Within r²SCAN+rVV10 with PBEsol's Born charges and ε∞, Ta-site-substituted KTaO₃ in the perovskite structure (4 Nb per 8 f.u.) (one quasi-random cell, stress-free, space group Cc, pseudocubic axes a ≤ b ≤ c, single domain at 0 K and fixed strain) (remark: this method missed its lab check; the cell is polar, so this may be a frozen ferroelectric's response; the soft mode is very sensitive to the pseudopotentials) is found to have a minimum principal static relative permittivity of 79.7, a middle eigenvalue of the static dielectric tensor of 116 and a largest principal static dielectric constant of 120.
rutile TiO₂ codoped with 1 Be_Ti and 2 Sb_Ti per 16 f.u. (lowest arrangement found, stress-free, space group P1, the ideal rutile cell's axes a ≤ b, single domain at 0 K and fixed strain) was studied in GGA-PBEsol (remark: the same calculation in r2SCAN+rVV10 missed its lab check; the rutile cell is partly reconstructed; the rutile cell can't hold a distortion that may lower it; the cell is polar, so this may be a frozen ferroelectric's response; undoped rutile TiO2 comes out much too soft), where its minimum principal static relative permittivity equals 71.9, its middle eigenvalue of the static dielectric tensor equals 120 and its largest principal static dielectric constant equals 213.